calcium hydride in P42/mnm | LAK | theoretical band gap 3.3 eV
PtNi3Ge4 in Pmc21, +4.5% uniaxial deformation along [100], cell otherwise fixed | WC | DOS near EF (about ±0.4 eV) 0.340 states/eV per atom | uniaxial tensile stress (negative in compression) 7.853 GPa
LaSi2NbO8 in I-4m2, +1.6% equibiaxial strain in (100) | PBEsol (remark: doubtful) | harmonic average of the effective mass of holes over crystal directions 1.149 mₑ
titanium orthosilicate in Cmmm, lattice fixed to that of SiGeO4 | GW (G₀W₀@LDA) | theoretical minimum direct band gap 2.985 eV
WMoGe2Si2 in C2/m, +0.75% equibiaxial strain in (010) | PBEsol | DOS near EF (about ±0.2 eV) 0.156 states/eV per atom | ΔE vs. the undeformed cell 2.219 meV per atom | average in-plane stress (tensile positive) 3.337 GPa
KLaZr2O6 in Fm-3m | PBE | Poisson's ratio (Hill) 0.271 | longitudinal wave velocity of the polycrystalline aggregate 7.198 km s⁻¹ | aggregate shear-wave velocity VS 4.036 km s⁻¹ | Debye temperature from elastic constants 549.2 K
K2CaC2O6 in R-3m, -3% biaxial strain in the (0001) plane | LDA (remark: doubtful) | harmonic average of the effective mass of holes over crystal directions 1.849 mₑ
Pb4SSe2Te in P3m1 | r2SCAN | harmonic average of the effective mass of holes over crystal directions 0.504 mₑ